DFT results

V3Si2O8(011) surface (space group Cmce, #64) by r2SCAN+rVV10 -> specific surface energy 1.97 J/m^2
CaPbTe2(103) surface (space group I41/amd, #141) by r2SCAN+rVV10 -> specific surface energy 0.52 J/m^2
HoGa(211) surface (space group Pm-3m, #221) by r2SCAN -> specific surface energy 1.19 J/m^2
W24Mo7Si(111) surface (space group Fm-3m, #225) by r2SCAN -> specific surface energy 3.43 J/m^2
NaSrFeF6(120) surface (space group P212121, #19) by PBEsol -> specific surface energy 0.39 J/m^2
Zr3SiC(011) surface (space group Cmcm, #63) by r2SCAN -> specific surface energy 1.97 J/m^2
defect chalcopyrite CdGa2Se4 (space group I-4), (100) surface by r2SCAN+rVV10 -> specific surface energy 0.63 J/m^2
AgCu2GeTe4 (space group I-42m), (110) surface by r2SCAN+rVV10 -> specific surface energy 0.53 J/m^2
Nb2W3Mo4(01-16) surface (space group P-3m1, #164) by r2SCAN -> specific surface energy 3.30 J/m^2
LaRhGe3(110) surface (space group I4mm, #107) by PBEsol -> specific surface energy 1.25 J/m^2
Co2Ni5(31-2) surface (space group C2/c, #15) by r2SCAN+rVV10 -> specific surface energy 2.65 J/m^2
ScZr5N6 (space group C2/m), (10-1) surface by r2SCAN -> specific surface energy 1.59 J/m^2
Ba3SiO5 (space group I4/mcm), (301) surface by r2SCAN+rVV10 (remark: may be polar) -> specific surface energy 1.06 J/m^2
Mg2Ag6Ga3(1-10) surface (space group P-1, #2) by r2SCAN -> specific surface energy 0.90 J/m^2
NaAlO2 (space group Pna21), (110) surface by r2SCAN+rVV10 (remark: may be polar) -> specific surface energy 1.66 J/m^2
Ca3ZnNi4(SO4)8(001) surface (space group C2/m, #12) by r2SCAN+U -> specific surface energy 0.62 J/m^2
CO2(01-12) surface (space group R-3c, #167) by r2SCAN+rVV10 -> specific surface energy 0.12 J/m^2
Be8Cd8Sn16BiP31(111) surface (space group P1, #1) by r2SCAN (remark: may be polar) -> specific surface energy 0.77 J/m^2
ordered Sn0.5Ge0.5O2(211) surface (space group I41md, #109) by r2SCAN -> specific surface energy 1.33 J/m^2
HfPdGa2(013) surface (space group Pnma, #62) by r2SCAN -> specific surface energy 1.71 J/m^2
K2ZnSnTe4 (space group I-42m), (110) surface by r2SCAN+rVV10 (remark: may be polar) -> specific surface energy 0.67 J/m^2
TmRuZn(112) surface (space group Pnma, #62) by r2SCAN -> specific surface energy 1.45 J/m^2
K2HfO3(11-20) surface (space group P63/mcm, #193) by r2SCAN (remark: perhaps lowered by a distortion) -> specific surface energy 0.59 J/m^2
KRe2O4F7(110) surface (space group P2/c, #13) by r2SCAN+rVV10 -> specific surface energy 0.22 J/m^2